Calculated properties

[r2SCAN+U] MnPtAsO6 (C2/c): local magnetic moment on Mn = 3.58 μ_B